Simulation summary

amorphous Ga-Zn-O with Ga:Zn = 1:2, Zn atom (bonded to 4 O; 3.77 Å from the defect) at interstitial H (charge +1; as a hydroxyl; nearest metals Zn at 2.3 Å, Zn at 2.4 Å, Ga at 2.5 Å, Zn at 2.8 Å and Zn at 3.0 Å) by r2SCAN (remark: such values missed their lab check; a learned potential made the glass) → zinc-67 quadrupolar coupling C_Q 21.5 MHz, electric-field-gradient (EFG) asymmetry η 0.31
amorphous Ga-Zn oxide (Ga:Zn = 1:1), Zn atom (bonded to 4 O; 3.65 Å from the defect) at an O vacancy holding one H (charge +1; as H on metal; the missing O was bonded to 1 Ga and 2 Zn; nearest metals Zn at 1.7 Å, Zn at 2.0 Å, Ga at 2.9 Å, Ga at 3.0 Å and Ga at 3.4 Å) by r2SCAN (remark: such values missed their lab check; a learned potential made the glass) → zinc-67 quadrupolar coupling C_Q 31.8 MHz, electric-field-gradient (EFG) asymmetry η 0.41
amorphous Ga-Zn-O with Ga:Zn = 1:5, Zn atom (bonded to 4 O; 3.95 Å from the defect) at an O vacancy (charge +2; the missing O was bonded to 1 Ga and 2 Zn; nearest metals Zn at 2.2 Å, Zn at 2.3 Å, Ga at 2.7 Å, Ga at 3.1 Å and Zn at 3.3 Å) by r2SCAN (remark: such values missed their lab check; a learned potential made the glass; includes a lasting rearrangement of the glass) → zinc-67 quadrupolar coupling C_Q -26.1 MHz, electric-field-gradient (EFG) asymmetry η 0.87
amorphous In-Zn oxide (In:Zn = 1:3), Zn atom (bonded to 4 O; 3.21 Å from the defect) at an O vacancy holding one H (charge -1; as H on metal; the missing O was bonded to 2 In and 1 Zn; nearest metals Zn at 1.9 Å, In at 2.1 Å, In at 2.2 Å, Zn at 2.6 Å and Zn at 2.9 Å) by LAK on r2SCAN geometries (remark: such values missed their lab check; a learned potential made the glass; it may ionize in a larger cell; metals trap two of the electrons, and in HSE06 such forms are almost never as stable as charge +1) → zinc-67 quadrupolar coupling C_Q -14.5 MHz
amorphous In-Zn-O with In:Zn = 1:2, Zn atom (bonded to 4 O; 3.45 Å from the defect) at an O vacancy (charge 0; the missing O was bonded to 1 In and 3 Zn; nearest metals Zn at 1.6 Å, In at 1.6 Å, Zn at 2.2 Å, Zn at 2.8 Å and In at 3.3 Å) by HSE06 on r2SCAN geometries (remark: such values missed their lab check; a learned potential made the glass; it may ionize in a larger cell; the sign means little, as η is near 1) → zinc-67 quadrupolar coupling C_Q -10.0 MHz
amorphous In-Zn-O with In:Zn = 1:5, Zn atom (bonded to 4 O; 3.79 Å from the defect) at interstitial H (charge +1; as a hydroxyl; nearest metals Zn at 2.3 Å, Zn at 2.4 Å, Zn at 2.8 Å, Zn at 2.8 Å and Zn at 2.8 Å) by HSE06 on r2SCAN geometries (remark: such values missed their lab check; a learned potential made the glass) → zinc-67 quadrupolar coupling C_Q -19.7 MHz